Calculations on TaIrGe (space group Pnma) with PBE yield a ΔH_f of -0.44 eV per atom.
With PBE, we obtain for Ir2NbAl (space group Fm-3m) a theoretical density of 13.52 g/cm^3, a cohesive energy E_c of 6.78 eV per atom and a total density of states (TDOS) at E_F of 1.59 per eV per atom.